DFT results

## gas-phase ion-pair formation e⁻ + SiCl(OMe)2 → SiCl(OMe)⁻ + OCH3⁺ (rearranged) + e⁻
PBE0-D3(BJ)//ωB97X-D3(BJ) results
remark: not checked against measurements
thermochemical threshold energy at 0 K: 9.63 eV

## gas-phase dissociative ionization e⁻ + InH3(NHMe2) → InH3 + HNMe2⁺ + 2 e⁻
B2GP-PLYP-D3(BJ)//ωB97X-D3(BJ) results
remark: not checked against measurements
thermochemical threshold energy at 0 K: 9.12 eV

## gas-phase ion-pair formation e⁻ + n-Si4H10 → SiH3SiHSiH2SiH3⁺ + H⁻ + e⁻, parent molecule: tetrasilane
ωB97M-V//ωB97X-D3(BJ) results
remark: not checked against measurements
thermochemical threshold energy at 0 K: 9.48 eV

## gas-phase dissociative ionization e⁻ + V(NMe2) → V + NMe2⁺ + 2 e⁻
r²SCAN-D4//ωB97X-D3(BJ) results
remark: not checked against measurements; a ground state's spin is unsure; the ion is taken intact, though it has a lower isomer
thermochemical threshold energy at 0 K: 12.10 eV

## gas-phase electron-impact dissociative ionization e + CoH(CO)2 → Co(CO)2⁺ + H + 2e
PBE0-D3(BJ)//ωB97X-D3(BJ) results
remark: not checked against measurements
thermochemical threshold energy at 0 K: 9.01 eV

## gas-phase dissociative electron attachment e⁻ + Zn(allyl)Cl → Zn(allyl)⁻ + Cl
ωB97M-V//ωB97X-D3(BJ) results
remark: not checked against measurements
thermochemical threshold energy at 0 K: 3.39 eV

## gas-phase dissociative electron attachment e⁻ + EtNH2 → CH3CHNH2 + H⁻, parent molecule: ethylamine
CCSD(T)//ωB97X-D3(BJ) results
remark: not checked against measurements
thermochemical threshold energy at 0 K: 3.17 eV

## gas-phase dissociative electron attachment e⁻ + SiCl2(NEt2) → SiCl2⁻ + NEt2
PBE0-D3(BJ)//ωB97X-D3(BJ) results
remark: not checked against measurements
thermochemical threshold energy at 0 K: 1.00 eV

## the gas-phase ion-pair formation e⁻ + TaCl2(OH) → TaCl2⁺ + OH⁻ + e⁻
r²SCAN-D4//ωB97X-D3(BJ) results
remark: not checked against measurements; a ground state's spin is unsure
thermochemical threshold energy at 0 K: 11.46 eV

## reaction RhCl(OH)(g) + e⁻ → Rh(OH)⁻(g) + Cl(g)
ωB97M-V//ωB97X-D3(BJ) results
remark: not checked against measurements; a ground state's spin is unsure; spin-contaminated
thermochemical threshold energy at 0 K: 2.50 eV

## the gas-phase dissociative electron attachment e⁻ + ZrCl(OH) → ZrCl + OH⁻
PBE0-D3(BJ)//ωB97X-D3(BJ) results
remark: not checked against measurements; a ground state's spin is unsure
thermochemical threshold energy at 0 K: 3.93 eV

## gas-phase ion-pair formation e⁻ + GaH(OMe)2 → GaH(OMe)⁺ + OCH3⁻ + e⁻
r²SCAN-D4//ωB97X-D3(BJ) results
remark: not checked against measurements
thermochemical threshold energy at 0 K: 9.43 eV

## gas-phase ion-pair formation e⁻ + InCl2(NMe3) → InCl2⁻ + NMe3⁺ + e⁻
r²SCAN-D4//ωB97X-D3(BJ) results
remark: not checked against measurements
thermochemical threshold energy at 0 K: 5.41 eV

## gas-phase dissociative electron attachment e⁻ + BCl2(NHMe) → BCl(NHMe) + Cl⁻
PBE0-D3(BJ)//ωB97X-D3(BJ) results
remark: not checked against measurements
thermochemical threshold energy at 0 K: 1.59 eV

## gas-phase FeCl(CO)⁺ production via e⁻ + FeCl(CO)2 → FeCl(CO)⁺ + CO + 2e⁻
PBE0-D3(BJ)//ωB97X-D3(BJ) results
remark: not checked against measurements; a ground state's spin is unsure
thermochemical threshold energy at 0 K: 9.06 eV

## SiH2(OH)⁺ + OH⁻ channel in the electron-impact ion-pair dissociation of gas-phase SiH2(OH)2
PBE0-D3(BJ)//ωB97X-D3(BJ) results
remark: not checked against measurements
thermochemical threshold energy at 0 K: 11.19 eV

## reaction CrO2F2(g) + e⁻ → CrO2F⁻(g) + F(g)
r²SCAN-D4//ωB97X-D3(BJ) results
remark: not checked against measurements; the double hybrid and the other functionals disagree
thermochemical threshold energy at 0 K: 1.95 eV

## gas-phase electron-impact dissociative ionization e + GeH2(AsH3) → GeH(AsH3)⁺ + H + 2e
CCSD(T)//ωB97X-D3(BJ) results
remark: not checked against measurements
thermochemical threshold energy at 0 K: 9.69 eV

## ion-pair production in the gas phase (e + ScF3 → ScF2⁺ + F⁻ + e)
B2GP-PLYP-D3(BJ)//ωB97X-D3(BJ) results
remark: not checked against measurements
thermochemical threshold energy at 0 K: 10.49 eV

## the gas-phase dissociative electron attachment e⁻ + SnMe(NMe2)3 → SnMe(NMe2)2 + NMe2⁻
PBE0-D3(BJ)//ωB97X-D3(BJ) results
remark: not checked against measurements
thermochemical threshold energy at 0 K: 1.94 eV

## gas-phase ion-pair formation e⁻ + MoOCl(NEt2) → MoO(NEt2)⁺ (rearranged) + Cl⁻ + e⁻
r²SCAN-D4//ωB97X-D3(BJ) results
remark: not checked against measurements; a ground state's spin is unsure
thermochemical threshold energy at 0 K: 7.66 eV

## gas-phase dissociative ionization e⁻ + W(tBu)Cl5 → WCl5 + tBu⁺ + 2 e⁻
B2GP-PLYP-D3(BJ)//ωB97X-D3(BJ) results
remark: not checked against measurements
thermochemical threshold energy at 0 K: 7.59 eV

## the gas-phase dissociative ionization e⁻ + GeF(OH)2 → Ge(OH)2⁺ + F + 2 e⁻
B2GP-PLYP-D3(BJ)//ωB97X-D3(BJ) results
remark: not checked against measurements
thermochemical threshold energy at 0 K: 12.78 eV

## ion-pair production in the gas phase (e + NClBr2 → NBr2⁺ + Cl⁻ + e)
PBE0-D3(BJ)//ωB97X-D3(BJ) results
remark: not checked against measurements
thermochemical threshold energy at 0 K: 7.62 eV